Simulation summary

Crystal; Symmetry; Functional; Electron band mass [m0]
NaLiCoCl4; C2; r2SCAN+U+rVV10; 35.00